Computed values

| Formula | Functional | Remark | Result |
|---|---|---|---|
| Zr(0001) on a β-silicon nitride-type Si3N4(10−10) substrate | r2SCAN+rVV10 | this method failed its lab check | work of separation W_sep 3.54 J/m2; interfacial work of adhesion (bounded above by 2γ of the metal) 3.54 J/m2 |
| ilmenite-type CaSnO3(01-12)/fluorite CaF2(110) | r2SCAN+rVV10 | - | work of separation W_sep 1.09 J/m2; shortest distance across the interface 2.06 Å; interface dipole 0.71 eV |
| P63/m Nb3Te4(10-10) on Im-3m Ta(110) | r2SCAN+rVV10 | - | work of separation W_sep 2.28 J/m2; shortest distance across the interface 2.63 Å; ΔΦ (Nb3Te4 relative to Ta) 0.12 eV |
| orthorhombic Co2Si(001)/cubic LaN(100) | r2SCAN+rVV10 | this method failed a lab check: work of separation | work of separation W_sep 2.70 J/m2 |